Calculated properties

DFT-r2SCAN predicts that Cl replacing O (ClO) (site 1 of 3) in a sheet of SnI2O6F2 (1 in 18) (remark: doubtful) has an ionisation energy of 6.39 eV.
PBEsol+DMFT gives Br replacing Te (BrTe) (site 3 of 3) in TiPt2Se3Te3 [P3m1] (1 in 12) a maximum dynamically screened moment of a d shell in the paramagnetic state of 0.485 μB and a maximum short-time (τ = 0) d-shell moment of 1.517 μB.
DFT-r2SCAN predicts that V substituting for Nb in Li2NbO3 [C2/m] (1 in 6) has a net μ_spin per cell of 2 μB.
DFT-r2SCAN predicts that Sr replacing Y (SrY) (site 1 of 2) in yttrium scandium nitride (Y3Sc4N7) [R-3m] (1 in 9) has a calculated widest DOS gap near the Fermi level EF of 0.487 eV and a calculated energy gap between occupied and unoccupied states of 0.000 eV.